{"formula": "Se5S3", "sg": "P1", "case": "P = 8 GPa", "xc": "rVV10", "lowest optical phonon at the zone centre (negative if imaginary) [cm⁻¹]": 38.60}
{"formula": "TiRhPtAl", "sg": "I-4m2", "case": "lattice fixed to that of TiCoPtAl", "xc": "DFT-PBEsol", "lowest optical phonon at the zone centre (negative if imaginary) [cm⁻¹]": 120.9}
{"formula": "Ta2PdSi2", "sg": "Immm", "xc": "PET-OMat-S (machine-learned potential)", "lowest optical phonon at the zone centre (negative if imaginary) [cm⁻¹]": 70.86}
{"formula": "3R-NbS2", "sg": "R3m", "case": "-0.5% biaxial strain in the (0001) plane", "xc": "HSE06+D3(BJ)", "lowest optical phonon at the zone centre (negative if imaginary) [cm⁻¹]": 239.5}
{"formula": "Ir2CuGa", "sg": "Fm-3m", "case": "lattice fixed to that of Ir2CuAl", "xc": "DFT-PBEsol", "lowest optical phonon at the zone centre (negative if imaginary) [cm⁻¹]": 128.1}
{"formula": "CoAlSi", "sg": "P21/m", "case": "P = 6 GPa", "xc": "MACE-MPA-0 (machine-learned potential)", "lowest optical phonon at the zone centre (negative if imaginary) [cm⁻¹]": 174.1}
{"formula": "CdGeAsSb", "sg": "Cc", "case": "+2% biaxial strain in the (100) plane, other dimensions held", "xc": "DFT-r2SCAN", "lowest optical phonon at the zone centre (negative if imaginary) [cm⁻¹]": 43.93}
{"formula": "L10 MnAl", "xc": "DFT-HSE06", "remark": "doubtful", "lowest optical phonon at the zone centre (negative if imaginary) [cm⁻¹]": 253.8}